Calculated properties

crystal	functional	d(Al_ads–Co_surf), shortest [Å]	nearest-neighbor distance from adsorbate Al to surface Al [Å]	d(C_ads–Co_surf), shortest [Å]	d(C_ads–Al_surf), shortest [Å]	longest intra-adsorbate C-C bond length [Å]	Al-C bond length of the adsorbed species [Å]
Al(EtCp)Cl adsorbed on Al/Co-terminated CoAl(110)	rev-vdW-DF2	2.40	2.54	2.07	2.27	1.53	2.17